When acetic acid adsorbed on bare Re(0001) (coverage 0.95 per nm², intact) is calculated with r2SCAN+rVV10 (remark: at best metastable, as a reacted form is lower in r2SCAN+rVV10), the d_min(O_ads-Re_surf) is 2.19 Å, the largest Δd(C-O) on adsorption is -0.048 Å, the largest Δd(O-H) on adsorption is 0.043 Å and the largest-magnitude change in C-C bond length on adsorption (signed) is -0.008 Å.